Calculated properties

clean CoSi<sub>2</sub>(111) with the surface stacking sequence Si/Co/Si, surface Si atom (bonded to 3 Co and 2 Si, and to N of the adsorbate; level with the adsorbate-free surface's top heavy atom; one of 2 alike) beside intact adsorbed NO, coverage 0.91 per nm² by r2SCAN+rVV10 → d<sub>min</sub>(Si–Co) 2.27 angstrom, longest Si–Co bond length 2.43 angstrom, min. Si-Si bond distance 2.57 angstrom, longest Si–Si bond length 2.60 angstrom, silicon–nitrogen bond distance to the adsorbate 1.91 angstrom